DFT results

When Ca5Al2Bi6 (Pbam) is calculated with HSE06 with spin-orbit coupling, the theoretical E_gap is 0.0 eV. When calcium magnesium oxide (CaMgO2) (R-3m) is calculated with DFT-HSE06, the theoretical E_gap is 6.0 eV. When mercury(II) iodide nitrate (Hg(NO3)I) (Pnma) is calculated with r²SCAN+D4, the theoretical E_gap is 2.8 eV. In experiments on BeO (adamantine), the band gap is 10.5 eV (300 K). When beryllium oxide (BeO) (Pm-3n) is calculated with DFT-HSE06, the theoretical E_gap is 7.1 eV. When TiTaSe (P4/nmm) (no spin) is calculated with r²SCAN+rVV10, the theoretical E_gap is 0.0 eV. When Dy2InSe (Cmcm) is calculated with DFT-HSE06 (remark: 4f levels left out), the theoretical E_gap is 0.0 eV. We ran DFT-r2SCAN on Ba5(BO3)3(CN) (C2221) and found that its theoretical E_gap is 3.9 eV. We ran DFT-r2SCAN on Nb5Ge (Cmmm) and found that its theoretical E_gap is 0.0 eV. Measurements on Cu2CdGeS4 (orthorhombic, Pmn21) find a band gap of 2.05 eV. When stannite copper cadmium germanium sulfide is calculated with DD-r²SCANH with spin-orbit coupling, the theoretical E_gap is 1.6 eV. We ran an optimally tuned hybrid on carbon monoxide (CO) (Pnma) and found that its theoretical E_gap is 11.6 eV. When Ta3Os2 (I4/mmm) is calculated with DFT-r2SCAN, the theoretical E_gap is 0.0 eV. We ran DFT-HSE06 on Mg2ZnSeS2 (Cmc21) and found that its theoretical E_gap is 3.8 eV. We ran HSEsol on Hg7Zn24SiSe32 (Cm) and found that its theoretical E_gap is 0.8 eV. We ran DFT-HSE06 on Mg2NbN3 (P21/c) and found that its theoretical E_gap is 2.2 eV. We ran DFT-r2SCAN on PtBe8Ge7As16 (I-4) and found that its theoretical E_gap is 0.0 eV. When BaCu2Sb2 (P4/nmm) is calculated with r²SCAN+rVV10, the theoretical E_gap is 0.0 eV.